r²SCAN run on CuB6Se2 (C2/c) finished: calculated energy band gap = 0.77 eV
HSE run on KNa2PO4 (P-421c) finished: calculated energy band gap = 5.89 eV
HSE run on beryllium sulfide (BeS2) (Pa-3) finished: calculated energy band gap = 2.54 eV
HSE run on Cs2TlCuVTe4 (P212121) finished: calculated energy band gap = 1.36 eV
HSE run on Ag2InBTe4 (I-4) finished: calculated energy band gap = 1.48 eV
r²SCAN run on cubic EuTiO3 finished: calculated energy band gap = 0.00 eV
HSE run on cesium silver tantalum telluride (Cs2AgTaTe4) (Fddd) finished: calculated energy band gap = 1.73 eV
HSE run on silver iodide (AgI) (P63mc) finished: calculated energy band gap = 2.50 eV; vs measured: AgI (wurtzite, P63mc): band gap = 2.8 eV (300 K)